## LaF₃ bulk phase [P-3c1], etch reaction LaF3(s) + 2 CO(g) → LaF3(CO)2(g)
rev-vdW-DF2//r2SCAN+rVV10 results
remark: only r2SCAN+rVV10 has a lab check's verdict
overall reaction energy per removed atom: 3.33 eV

## dissociative electron capture by gaseous VOBr₂ to give VBr₂ + O⁻
PBE0-D3(BJ)//ωB97X-D3(BJ) results
remark: not checked against measurements
Eth (thermochemical, 0 K): 4.14 eV

## diamond cubic Si, point defect Ge_Si, neutral charge state
HSE06 (partly with r2SCAN force constants) + T-matrix and Boltzmann transport results
remark: the same calculation in r2SCAN missed its lab check
critical defect density nc for a 10% loss of lattice thermal conductivity (LTC) at 300 K: 1e+19 cm^-3
critical defect density nc for a 50% loss of lattice thermal conductivity (LTC) at 300 K: 2e+20 cm^-3

## gaseous IrO2(OH)2, name: dihydroxodioxoiridium
ωB97M-V//ωB97X-D3(BJ) results
remark: not checked against measurements; the double hybrid and the other functionals disagree; spin-contaminated
anion VDE: 5.20 eV

## F_O in amorphous In-Ga-Zn-O (In:Ga:Zn = 2:3:1), on a fourfold O site with Ga (1.87, 2.04 Å) and In (2.26, 2.41 Å) neighbors in the pristine host, Fermi energy at the conduction band edge, with respect to ½F₂ and ½O₂
r2SCAN results
remark: a learned potential made the glass; not checked against measurements; one site in one model; may include the glass's own relaxation; in a larger cell the conduction band may take its electrons
formation energy at charge -1: 1.24 eV

## ordered In₀.₇₅Al₀.₂₅As [P4̄3m, no. 215], point defect Ge_As, ordered structure, atoms exchanged with the bulk elements
r2SCAN+rVV10 with HSE06 band edges results
remark: not checked against measurements
formation energy for EF in the middle of the band gap: 1.51 eV
q minimizing the formation energy E_f(q) at EF = Eg/2 above the VBM: -1 e

## β-Si3N4(0001) with 6.0 NH2 and 6.0 NH per nm², reaction N-TaCl4* + NH3 → N-TaCl3(NH2)* + HCl (co-reactant's ligand exchange; following N-H* + TaCl5 → N-TaCl4* + HCl; the grafted Ta is bonded to one N of the surface; one surface proton has also moved), 1.50 nm² cell
r2SCAN+rVV10 results
remark: this method missed its lab check on barriers; other bonds change too; the saddle may be that of another motion
maximum uphill energy along the full pathway through desorption, from any state to any later one: 1.85 eV

## amorphous MoO₃ with 4.1 × 10¹⁴ OH/cm² (model of Mo native oxide), reaction O-H* + Ru(tmm)(CO)3 → O-Ru(CO)3(tmm·H)* (Ru(tmm)(CO)3 = tricarbonyl(trimethylenemethane)ruthenium) at a full inhibitor layer of 3-hexyne (bound by hexyne + H* → C6H11*; 2.7 per nm²), A = 1.46 nm² per cell
rev-vdW-DF2//r2SCAN+rVV10 results
remark: not checked against measurements; one patch of a glass that a learned potential made
ΔE_rxn (separated reactants → adsorbed products): 0.58 eV